{"compound": "the reaction AlCpI2* → AlI2* + (Cp)* on Al-terminated Ni2Al3(10-11)", "method": "harmonic transition-state theory on RPBE//rev-vdW-DF2", "log10 of the backward rate constant in s⁻¹ (300 °C, per site at unit coverages)": 2.2, "log10 of the reaction probability per collision from the gas (300 °C)": -0.4}
{"compound": "the reaction AlI* → Al* + I* on Al/Co-terminated CoAl(110) precovered with 5.5 P per nm²", "system": "0.91 nm² cell", "method": "harmonic transition-state theory on rev-vdW-DF2", "remark": "this method missed its lab check on clean surfaces' barriers", "log10 of the backward rate constant in s⁻¹ (300 °C, per site at unit coverages)": 9.1, "log10 of the reaction probability per collision from the gas (300 °C)": 0.0}
{"compound": "the reaction Rh(acac)(CO)2* → Rh(CO)2* + acac* on Rh(111)", "system": "acac: acetylacetonate", "method": "harmonic transition-state theory on rev-vdW-DF2", "remark": "this method missed its lab check on barriers; a ligand is bound by another atom than usual; the barrier may be too low, as DFT didn't follow the whole path; DFT didn't follow the whole path", "log10 of the backward rate constant in s⁻¹ (300 °C, per site at unit coverages)": 7.4}
{"compound": "the reaction Ta(CH3)3(NH2)Cl2* → Ta(CH3)3Cl2* + NH2* on N-terminated ε-TaN(10-11)", "method": "harmonic transition-state theory on rev-vdW-DF2", "remark": "this method missed its lab check on barriers; the barrier may be too low, as DFT didn't follow the whole path", "log10 of the backward rate constant in s⁻¹ (300 °C, per site at unit coverages)": -3.4}
{"compound": "the reaction HCOOH* → HCO* + OH* on Ru(0001) precovered with 1.3 dmbd per nm²", "system": "1.59 nm² cell, dmbd: 2,3-dimethylbutadiene", "method": "harmonic transition-state theory on rev-vdW-DF2", "remark": "this method missed its lab check on clean surfaces' barriers; an adsorbed state may be short-lived", "log10 of the backward rate constant in s⁻¹ (300 °C, per site at unit coverages)": 6.8}
{"compound": "the reaction SiH4* + Cl* → SiH3* + HCl* on Si-terminated IrSi(011) (axes b < a < c) precovered with 8.9 Cl per nm²", "system": "1.57 nm² cell", "method": "harmonic transition-state theory on rev-vdW-DF2", "remark": "this method missed its lab check on clean surfaces' barriers; DFT didn't follow the whole path; may be too fast, as any rise to the separated fragments isn't counted", "log10 of the backward rate constant in s⁻¹ (300 °C, per site at unit coverages)": -1.3}
{"compound": "reaction MoCp2* → Mo(cyclo[CCHCHCHCH])(Cp)* + H* on Mo(111)", "method": "harmonic transition-state theory on RPBE//rev-vdW-DF2", "remark": "an adsorbate's ring lies on the surface, and has nearly left its metal", "log10 of the backward rate constant in s⁻¹ (300 °C, per site at unit coverages)": 3.7}
{"compound": "H2* → 2 H* on the (112) facet of tetragonal WSi2, Si-terminated and precovered with 9.6 N per nm²", "system": "1.24 nm² surface supercell", "method": "harmonic transition-state theory on r2SCAN+rVV10//rev-vdW-DF2", "remark": "the same calculation in rev-vdW-DF2 missed its lab check on clean surfaces' barriers; the surface itself rearranges; the layer has a lower arrangement that the search missed; counts from the reactant's rearranged layer; the top may be too high, as its layer is in a higher form than the reactant's; may include a further rebuilding of the surface", "log10 of the backward rate constant in s⁻¹ (300 °C, per site at unit coverages)": -20.0}